Simulation summary

[HISS] H_i point defect near the interface of a-Y₂O₃ on a-SiO₂, 1.3 Å inside a-SiO₂ from interface 1, coordinated by 1 O (q = +1) or 1 Si (q = -1) (remark: one site in one model; includes a wider rearrangement of the stack; not converged with the cell's size; the same calculation in HSE06 missed its lab check): transition level above valence band of amorphous Y2O3 (+1/-1) = 3.69 eV